* Nd2SiP (space group No. 63): r2SCAN+rVV10, with independent particles film's extinction coefficient k at 193 nm 2.11, film's refractive index n at 193 nm 1.72
* ThNiAg (space group No. 189): r2SCAN, with independent particles film's extinction coefficient k at 193 nm 1.74, film's refractive index n at 193 nm 1.27
* AlGeTe (space group R-3m): r2SCAN with the gap of HSE06, with independent particles film's extinction coefficient k at 193 nm 2.68, film's refractive index n at 193 nm 1.36
* rhombohedral Sb2Te3 (space group R-3m): r2SCAN+D4 with the gap of HSE06, with independent particles film's extinction coefficient k at 193 nm 1.17, film's refractive index n at 193 nm 1.23
* BiPtTe (space group P213): r2SCAN+rVV10, with independent particles film's extinction coefficient k at 193 nm 2.03, film's refractive index n at 193 nm 1.33
* As5Se8 (space group No. 216): r2SCAN+rVV10, with independent particles film's extinction coefficient k at 193 nm 2.07, film's refractive index n at 193 nm 0.91
* β-lithium gallium oxide: r2SCAN with the gap of HSE06, with independent particles film's extinction coefficient k at 193 nm 0.27, film's refractive index n at 193 nm 1.97
* Y3CBi (space group No. 221): r2SCAN+rVV10, with independent particles film's extinction coefficient k at 193 nm 1.94, film's refractive index n at 193 nm 1.13